Simulation summary

InP, Mg–P defect pair (MgIn–PIn), charge 0, C1 symmetry, local vibrational mode: the 5th highest of 12 found about its light atoms, mostly of atoms other than the defect's P and Mg, in a phonon gap | r²SCAN (remark: its lab check passed, but had no case like this; further local modes may be missing) | harmonic wavenumber 274 cm-1 | harmonic wavenumber (²⁶Mg in place of ²⁴Mg at the defect's Mg) 274 cm-1
bare Cu₂O(111) surface, O atom (bonded to C, and to 2 Cu of the surface) of intact adsorbed Mo(CO)6, coverage 0.81 per nm² | PBEsol ΔSCF on r²SCAN+rVV10 geometries (remark: not checked against measurements; another termination may be more stable; the surface is metastable, as it has a lower form; partly dissociated, with a bond stretched by over 18%; includes a rearrangement of the slab; a bond of the surface opens; less sure, as electrons probably drifted into a level that the hole pulls down) | core-level O 1s binding-energy shift (relative to O bonded to C in gaseous hexacarbonylmolybdenum) -3.20 eV
clean m-HfO₂(1̄11), ligand transfer O* + CH3COCl → O-CO(CH3)* + Cl*, which hands Cl to a top Hf atom (originally bonded to 6 O), 1.31 nm² cell | RPBE//r²SCAN+rVV10 (remark: not checked against measurements) | adsorption energy before reaction (negative if bound) 0.11 eV | reaction energy (from the separated reactants to the product) -1.38 eV
amorphous mixed oxide of indium, gallium and zinc in the atomic proportions 1:3:6, O atom (bonded to 1 In, 1 Ga and 1 Zn; 2.95 Å from the defect) at an O vacancy (charge 0; the missing O was bonded to 1 Ga and 3 Zn; nearest metals Zn at 1.5 Å, Ga at 1.6 Å, Zn at 2.0 Å, Zn at 2.7 Å and Zn at 3.5 Å) | r²SCAN (remark: such values missed their lab check; a learned potential made the glass) | quadrupole coupling C_Q of ¹⁷O 5.50 MHz | field-gradient asymmetry η 0.48
O-doped 2H-MoTe₂ (P63/mmc) with 1% of Te sites substituted (2.6×10²⁰ cm⁻³), bulk layered crystal, periodic array of neutral dopants, at the undoped r2SCAN+rVV10 lattice, no spin-orbit coupling | LAK on r²SCAN+rVV10 geometries (remark: not checked against measurements) | dopant scattering potential for electrons (rms matrix element times cell volume, between states 0.71 Å⁻¹ apart and 0.00 eV from the band edge) 35 eV Å³
zinc-blende GaAs [F-43m], S on As's site next to interstitial H, net spin 0 μB at charge +2 and 1 μB at charge +1, in a metastable form at charge +1 | DD-r²SCAN + one-dimensional multiphonon theory with HSE06 coupling (remark: one charge is never the lowest (negative U); the pair isn't bound at some charges; such values missed their lab check badly, and real capture can be far faster) | direct multiphonon capture cross-section at 300 K (hole capture at charge +1) 1.7e-18 cm²
cubic Ag [Fm3̄m], platinum on a silver site at a coherent twin boundary (CTB) on (111), relative to its site in the bulk | RPBE on rescaled r²SCAN geometries (VASP) (remark: not checked against measurements) | site energy (0.0 Å from the fault's middle, in hexagonal stacking) 0.014 eV | site energy (2.4 Å from the fault's middle, in cubic stacking) 0.008 eV
Sn substituting for Al at the Σ3 (112)[1-10] symmetric tilt grain boundary in CsCl-type IrAl, substituting on the most open Al site, one solute atom per 0.88 nm² | r²SCAN (remark: not checked against measurements) | segregation energy from a substitutional site in bulk IrAl (negative if bound) -1.01 eV
Zn- and Mo-codoped o-ZrO₂ (Pca2₁), Zn at 3.12% and Mo at 3.12% of the cation sublattice, stress-free, one quasi-random Zr30ZnMoO64 cell, uniform polarization reversal with the polar and spacer layers swapping roles | r²SCAN+rVV10 (remark: not checked against measurements; the band's highest image may be no saddle; another path to the same state is lower) | switching barrier 89.4 meV per formula unit
glassy HfSiO₄, reaction Si-O + HCl → Si-Cl + H-O of one molecule with one Si-O bond, at one 1.65 Å bond picked as typical, with the attacked Si bonded to 4 O, and the leaving O to 1 Si and 2 Hf at angles of 125° and 137° to the bond | PBE0-D3(BJ) on r²SCAN+rVV10 geometries (remark: not checked against measurements; a learned potential made the glass; the search is unsure in glasses with a metal) | energy of the molecule beside the bond before it reacts (relative to the free gas and the empty glass) 0.96 eV
reaction of aqueous OH⁻ with Si(SiH₃)₃-Br (a cluster model of Si after halogen etching) that breaks the Si-Br bond, 4 further explicit waters, etchant at 1 mol/L, direct path with no adduct | ωB97M-V/C-PCM//B3LYP-D4 (remark: this method missed its lab check) | Gibbs energy of the reactant complex relative to the separated reactants (25 °C) 30.7 kJ/mol | Gibbs energy of the product complex relative to the separated reactants (25 °C) -95.4 kJ/mol
amorphous In2O3, O atom (bonded to 4 In; 3.76 Å from the defect) at interstitial H (charge -1; as a hydroxyl; nearest metals In at 2.6 Å, In at 2.7 Å, In at 2.7 Å, In at 2.8 Å and In at 2.9 Å) | r²SCAN (remark: not checked against measurements; a learned potential made the glass; it may ionize in a larger cell; metals trap two of the electrons, and in HSE06 such forms are almost never as stable as charge +1; includes a lasting rearrangement of the glass; without the cell's charged background, about 0.2 eV higher per unit of positive charge; with the core hole its sign may differ) | initial-state O 1s binding-energy shift (relative to its element's mean in the defect-free film) -0.24 eV | initial-state O 1s binding-energy shift (relative to the same atom without the defect) -0.08 eV